Simulation summary

## LiBa3Ir2O9 (P63/mmc), neutral O vacancy defect
r2SCAN results
vacancy-induced Δμ_tot: 0.12 Bohr magnetons

## ScCoNiSn (F-43m)
r2SCAN results
maximum local magnetic moment: 1.58 Bohr magnetons
magnetisation μ0M: 0.38 T
abs(P(EF)): 48 %
FM stabilisation energy against the most favourable competing order: 30 meV per magnetic atom

## olivine-type Li2ZnCl4
G0W0 from r²SCAN (with r²SCAN's spin-orbit coupling added) results
calculated Eg^dir (G0W0+SOC): 7.85 eV
smallest vertical gap minus band gap by single-shot GW including spin-orbit effects: 0.00 eV

## (010)-oriented Cd4TeSe3 surface (Pmm2)
r²SCAN+rVV10 results
electron affinity at the semilocal level: 4.72 eV
semilocal ionisation potential IP = E_vac − EV: 5.62 eV

## Ca2Pd3Au (R-3m)
r2SCAN results
ρ: 8.53 g/cm3
energy relative to competing phases: -14 meV atom⁻¹
cohesive energy Ec: 4.06 eV/atom
Fermi-level density of states: 0.39 per eV per atom

## Zn8PdSc15O32 (C2/m)
r2SCAN results
cell volume per atom: 11.8 A^3/atom

## DyPd4Si3 (P4/mmm)
r2SCAN results
ρ: 8.58 g/cm3
energy relative to competing phases: 32 meV atom⁻¹
Fermi-level density of states: 0.51 per eV per atom

## beta-Si3N4, substitutional Ge impurity at the N site
r²SCAN, against HSE06's band edges results
donor depth below Ec: 2.31 eV
acceptor level above the VBM: 4.30 eV
ionisation energy of the defect's deepest level with respect to the closer band edge: 2.31 eV
defect luminescence band maximum: 3.55 eV
classical carrier capture barrier ΔEb: 4.17 eV